1. reaction Al(CH3CH(CH2)CH3)(dmap)* → Al(CH3CH(CH2)CH3)* + dmap* on Al/Cu-terminated θ-CuAl2(101), dmap: 1-dimethylamino-2-propoxide: RPBE//rev-vdW-DF2 activation barrier from the adsorbed reactant 1.05 eV
2. the gas-phase ligand exchange SiH3N(CH3)2 + TiCl4 → SiH2ClN(CH3)2 + TiHCl3: CCSD(T)//ωB97X-D3(BJ) (remark: not checked against measurements; the saddle lies below the separated products; its basis overbinds saddles with such heavy atoms, so the barrier is probably too low) activation enthalpy at 298 K (from separated reactants, singlet path) 43.5 kJ/mol
3. rutile SnO2 (space group P42/mnm), Ga on Sn's site next to Sb on Sn's site, charge +1, spin 1/2, about Cs symmetry, nucleus: Sn with 6 O at 2.07 Å, 4.66 Å from the atom with the most spin: r²SCAN on HSE06 geometries (remark: the isotropic part lacks core polarization) isotropic ¹¹⁹Sn hyperfine coupling a 24.8 MHz, axial ¹¹⁹Sn hyperfine coupling b (A∥ = a + 2b) 0.54 MHz
4. hydroxylated wurtzite ZnO(0001), with 5.6 bridging OH per nm², N atom (in C9H17N2Zr; bonded to 2 C and Zr, and to Zn of the surface; one of 2 alike) of the adsorbed product of the step O-H* + ZrCp(NMe2)3 → O-Zr(C5H5)(NMe2)2* + HNMe2, coverage 0.92 per nm²: HSE06 ΔSCF on r²SCAN+rVV10 geometries (remark: its lab check passed, but had no case like this; the slab has an unscreened polarization field; the slab's own field lowers the top's lines by roughly 0.2 eV against the substrate's; the product may have lower forms) core-level N 1s binding energy (from the vacuum level of the adsorbate-free surface, calibrated to one measured line) 400.96 eV